Calculated properties

Crystal  Symmetry  Case  Functional  Remark  top zone-centre optical mode [cm⁻¹]
trigonal ordered CrS1.5Se0.5  #156  pressurized to 6 GPa  LDA+U  without LO-TO splitting  522
monoclinic ordered Al0.25In0.75P0.75As0.25  #6  -  PET-OMAD-S (machine-learned potential)  without LO-TO splitting  394
tetragonal GaRu2Ti3  #123  -  r²SCAN  without LO-TO splitting  332
monoclinic BGa3NP3  #8  -  MACE-MPA-0 (machine-learned potential)  without LO-TO splitting  599
cubic AuCaPSr  #216  -  GGA-PBEsol  without LO-TO splitting  166
corundum vanadium trioxide  -  +2% equibiaxial strain in (11-20)  PET-OMat-S (machine-learned potential)  doubtful: it relaxed to a cell whose proportions differ from the given one's by over 8%; without LO-TO splitting  640
trigonal ordered Mg0.25Hg0.75S  #156  -  r²SCAN  without LO-TO splitting  347
orthorhombic CGe2SiSn4  #38  -  GGA-PBEsol  without LO-TO splitting  493
monoclinic scandium arsenate (ScAsO4)  #14  -  GGA-PBEsol  without LO-TO splitting  768
Mo3CuAl2  P2/m  -  GGA-PBEsol  without LO-TO splitting  353
cubic AgAlPtRu  #216  -  SevenNet-l3i5 (machine-learned potential)  without LO-TO splitting  239
Ba4MnZn3Ge4  I-42m  -  r²SCAN  without LO-TO splitting  194